Simulation summary

With r2SCAN+rVV10 with HSE06 band edges, we obtain for cubic PbS(100) covered by rhombohedral BaTiO3(11-20) (remark: this method missed its lab check) a ΔE_c (BaTiO3 relative to PbS) of 0.85 eV.